## CuHg2AlTe4 [I-42m]
DFT (LDA) results
formation enthalpy: -0.23 eV/atom

## Sr2CaAlN3 [P4/mmm, tetragonal]
BEEF-vdW results
formation enthalpy: -0.69 eV/atom

## Sr2Hf2ZrO8 [C2/m, monoclinic]
MACE-MPA-0 (machine-learned potential) results
volume: 15.6 Å³/atom

## AgAlS2 [P-4m2, tetragonal]
DSH results
calculated Eg: 3.32 eV
experiment: AgAlS2 (chalcopyrite, I-42d): band gap 3.13 eV

## TiFe2Co2Au [Imm2], +1% biaxial strain in the (001) plane
CHGNet 0.3.0 (machine-learned potential) results
frequency of the lowest Γ-point optical mode (negative values denote imaginary frequencies): -73.40 cm⁻¹

## ZrO2 [P42/nmc], +2% uniaxial strain along [001], other dimensions held
DFT (LDA) results
calculated Eg: 4.02 eV
experiment: unstrained ZrO2 (tetragonal, P42/nmc): band gap 5.8 eV

## CsKNaSb [P-3m1, trigonal]
hybrid DFT (HSE06) results
calculated Eg: 0.96 eV

## Ge3N4 [P31c, trigonal], +1.2% isotropic strain within the (11-20) plane
DFT-PBEsol results
remark: doubtful: the cell isn't fully relaxed
static dielectric constant ε0: 10.1
experiment: Ge3N4 (phase not stated): static permittivity 6.5 (film)

## Ti2Si [P4/nmm]
DFT (r2SCAN) results
near-Fermi-level density of states (DOS, window half-width ≈ 0.2 eV): 0.873 states/eV per atom
intraband plasma frequency ωp (isotropic average): 3.693 eV
Drude ħω_p (ab-plane component): 4.078 eV
Drude plasma frequency for light polarized along c: 2.765 eV
ρ0λ averaged over transport directions: 11.82 10⁻¹⁶ Ω m²
ρλ perpendicular to the c-axis: 9.627 10⁻¹⁶ Ω m²

## VNi6Sn [P4/mmm, tetragonal]
PET-OMat-S (machine-learned potential) results
K0: 180 GPa

## TiMoC [R-3m, rhombohedral]
AM05 results
near-Fermi-level density of states (DOS, window half-width ≈ 0.2 eV): 0.868 states/eV per atom

## CaRuZn [Imma]
DFT (LDA) results
formation enthalpy: -0.19 eV/atom

## Na2BeGeSeS3 [P1, triclinic]
DFT-PBEsol results
effective mass of electrons: 2.08 m0

## Sc3InS6 [R3, rhombohedral]
r2SCAN+rVV10+SOC results
volume: 21.3 Å³/atom

## Y6C3Se2S [C2/m, monoclinic], +1% isotropic strain within the (001) plane
hybrid DFT (HSE06) results
calculated Eg: 0.48 eV

## LiInTe2 [P-3m1], -1.5% uniaxial strain along [11-20]
DFT (r2SCAN) results
strain energy: 1.096 meV atom⁻¹
uniaxial stress σ (positive in tension): -0.878 GPa

## Ta2VCo2Ni [C2/m, monoclinic]
hybrid DFT (HSE06) results
frequency of the lowest Γ-point optical mode (negative values denote imaginary frequencies): 103.8 cm⁻¹

## YCu3P [I4mm, tetragonal]
PET-OMAD-S (machine-learned potential) results
remark: without LO-TO splitting
maximum zone-center phonon frequency (no LO-TO splitting): 352 cm⁻¹

## ordered ZnSnS1.5Se0.5 [Cm, monoclinic]
DFT (LDA) results
remark: doubtful: it includes the strain energy of another functional's geometry
formation enthalpy: -0.56 eV/atom

## Sr3AsCl3 [Pm-3m, cubic]
N12 results
C44: 16.19 GPa
Poisson's ratio (Voigt–Reuss–Hill average): 0.229
polycrystalline longitudinal elastic wave velocity vl: 4.324 km s⁻¹
transverse acoustic velocity vT in polycrystalline form: 2.564 km s⁻¹
Debye temperature from elastic constants: 268.0 K

## Pt3Au2 [R-3m, rhombohedral]
EAM (force field) results
K0: 185 GPa

## TiW2 [Fd-3m, cubic]
EAM (force field) results
energy relative to the P-3m1 phase: 296.4 meV atom⁻¹

## Ba3ZnO4 [R-3c, rhombohedral]
rigid-ion Morse (force field) results
VRH shear modulus G: 30.22 GPa
aggregate Young's modulus Y (VRH): 77.59 GPa
C11: 112.4 GPa
C12: 42.29 GPa
C13: 33.36 GPa
C33: 97.46 GPa

## Cu2Bi2O2SSe [P4mm, tetragonal], +2.4% [001] uniaxial strain
r2SCAN+D3(BJ) results
average strain perpendicular to the loading direction: -0.649 %